Computed values

Within HSE06, chlorine-site bromine (BrCl) (site 2 of 2) in monoclinic AuRb4ICl2 (P2/m, #10) (sublattice concentration 1/8) is found to have a substitution energy E_sub of 0.25 eV. SrCa2ZnO4 (Cmcm) was studied in WC (remark: doubtful: it includes the strain energy of another functional's geometry), where its enthalpy of formation equals -2.56 eV atom⁻¹. Neutral manganese on the iron site (MnFe) (site 2 of 3) in orthorhombic Fe3MnB4 (Pmm2, #25) (32-site supercell, all Δμ = 0 relative to the elemental phases) was studied in HSE06 (remark: doubtful: it includes the strain energy of another functional's geometry), where its formation energy equals -0.13 eV. Within r2SCAN, Hf4IrRh3As4 (P-43m) is found to have a directional harmonic mean hole mass ⟨1/mh*⟩⁻¹ of 0.216 mₑ, a Hill shear modulus of 63.30 GPa, a Hill Young's modulus EH of 168.9 GPa, an energy relative to the composition-weighted average of HfRhAs and HfIrAs in their F-43m forms of 0.528 meV/atom, a Poisson's ratio (Hill) of 0.335 and a polycrystalline longitudinal sound velocity of 4.735 km s⁻¹. Within r2SCAN, orthorhombic CuPd8Ge2 (Immm, #71) is found to have a cell length a of 4.037 angstrom, a lattice parameter b of 6.983 angstrom, a lattice constant c of 11.57 angstrom, a ρ_calc of 10.80 g cm⁻³, an average nearest-neighbour interatomic distance of 2.583 angstrom and a shortest interatomic contact of 2.574 angstrom. Within rev-vdW-DF2, orthorhombic GaNi4Fe2Mn (Amm2, #38) is found to have a magnetic moment of 1.20 μB/atom. The (0 1 0) surface plane of monoclinic Sn2Ag4Ba3 (C2/m, #12) (film 7.2 angstroms in thickness) was studied in HSE06, where its calculated energy gap equals 0.00 eV. The (10-10) surface plane of trigonal SnTi2O6 (P-31m, #162) (film 13.0 angstroms in thickness) was studied in HSE06, where its E_vac − E_CBM equals 4.28 eV. Y2Ge3N4O3 (P-421m) was studied in r2SCAN+D3(BJ), where its average electron effective mass equals 0.53 mₑ. The (1 0 0) surface plane of tetragonal Cu2NiMn (I-4m2, #119) (film 3.6 angstroms in thickness) was studied in r2SCAN, where its workfunction equals 4.28 eV. Within optB88-vdW, a two-dimensional structure of monoclinic TiZr2S4Se2 (Cm, #8) (2-layer-thick film) is found to have a directional harmonic mean hole mass ⟨1/mh*⟩⁻¹ of 0.237 mₑ. Within PBEsol, manganese-site chromium (CrMn) (site 1 of 3) in rhombohedral GaMn (R-3m, #166) (sublattice concentration 1/13) (remark: doubtful) is found to have a substitution energy E_sub of -0.04 eV.